DFT results

Task: estimate the r2SCAN meta-GGA result for orthorhombic Ba2CoS3 (space group Pnma).
Answer: TD-DFT reflectivity R at λ = 58.4 nm 13.1 %, TD-DFT reflectivity R at λ = 30.4 nm 0.48 %, attenuation length at a wavelength of 58.4 nm from time-dependent DFT 7.6 nm, attenuation length at a wavelength of 30.4 nm from time-dependent DFT 69.9 nm and α⁻¹(30.4 nm)/α⁻¹(58.4 nm) 9.2